ωB97M(2) with measured sublimation enthalpies gives the reaction 4/3 RuOF4(g) + 2/3 Si2H6(g) → Ru(s) + 1/3 RuO4(g) + 4/3 SiF4(g) + 2 H2(g) (remark: the same calculation in ωB97M-V missed its lab check) a ΔH_rxn(298 K) of -12.41 eV.

ωB97M-V with measured sublimation enthalpies gives the overall reaction MoCl5(g) + (5/4) CH3OH(g) = Mo(s) + (5/4) CO(g) + 5 HCl(g) (remark: this method missed its lab check) a ΔH_rxn(298 K) of 0.17 eV.

ωB97M-V with measured sublimation enthalpies gives deposition of solid Ir from gaseous IrF6 and CH3CH2OH by IrF6 + 3 CH3CH2OH → Ir + 3 CH3CHO + 6 HF, with all other species gaseous (remark: this method missed its lab check) a ΔH_rxn(298 K) of -5.21 eV.

ωB97M-V with measured sublimation enthalpies gives the reaction 1/2 [RhCl(CO)2]2(g) + 3/2 H2O2(g) → Rh(s) + 2 CO2(g) + HCl(g) + H2O(g) (remark: this method missed its lab check) a ΔH_rxn(298 K) of -5.67 eV.